Calculations on cesium strontium chloride(100) surface [P4/mbm] (15.5 Å film) with DFT-HSE06 yield a ⟨d_NN⟩ of 2.972 Å, a z_max − z_min of the slab's atomic positions of 14.66 Å and a closest atom–atom distance of 2.750 Å. With PET-OMAD-S (machine-learned potential), we obtain for MgNb2Ir3 [P4/mmm] an atomic volume of 15 Å3/atom. Calculations on TiCr2O6 [P-31m] with DFT-r2SCAN yield a magnetic moment per atom of 0.4 μ_B/atom. With MVS, we obtain for ScAl3As4S16 [I-4] a calculated VBM–CBM gap of 2.1 eV. Calculations on IrPt4Ni7 [P-3m1] with DFT-PBEsol yield a bulk elastic modulus of 255 GPa. With DFT-r2SCAN, we obtain for Cr substituting for Mn (CrMn) in spinel manganese(IV) oxide (1 in 8) (remark: not the ground state) a net spin magnetization integrated over the cell of 23 μ_B and a highest spin moment of any atom of 2.714 μ_B. With DFT-r2SCAN, we obtain for neutral Zn on the Mg site (ZnMg) (next to 2 Zn) in SrMg4Zn [Pmma] (24-atom cell) a density of states within about 0.4 eV of the Fermi energy of 0.465 states/eV per atom. Calculations on RhCu(100) surface [I41/amd] (11.1 Å film) with HSE12 yield a calculated VBM–CBM gap of 0.0 eV.